{"formula": "trigonal Ba3FeBi2O9", "sg": "No. 164", "case": "applied [11-20]–[1-100] shear of +2.25%", "xc": "r²SCAN", "mean nearest-neighbor separation [angstrom]": 2.243, "shortest Fe–neighbor distance in the first coordination shell [angstrom]": 1.991, "maximum distance from Fe to its first-shell neighbors [angstrom]": 2.041}
{"formula": "monoclinic Sn2GePb5", "sg": "No. 6", "case": "(001) plane strained biaxially by +4.5%, remaining dimensions unchanged", "xc": "GGA-PBEsol", "mean nearest-neighbor separation [angstrom]": 2.880, "shortest Sn–neighbor distance in the first coordination shell [angstrom]": 2.868, "maximum distance from Sn to its first-shell neighbors [angstrom]": 3.064}
{"formula": "Hg3ZnTe4", "sg": "Pm", "case": "-3.6% uniaxial strain along [100], other dimensions held", "xc": "r²SCAN", "mean nearest-neighbor separation [angstrom]": 2.715, "shortest Te–neighbor distance in the first coordination shell [angstrom]": 2.617, "maximum distance from Te to its first-shell neighbors [angstrom]": 2.837}
{"formula": "rhombohedral Sb2Te3", "sg": "No. 166", "case": "applied [11-20]–[0001] shear of +3.6%", "xc": "r2SCAN+D3(BJ)", "mean nearest-neighbor separation [angstrom]": 3.020, "shortest Sb–neighbor distance in the first coordination shell [angstrom]": 2.987, "maximum distance from Sb to its first-shell neighbors [angstrom]": 3.166}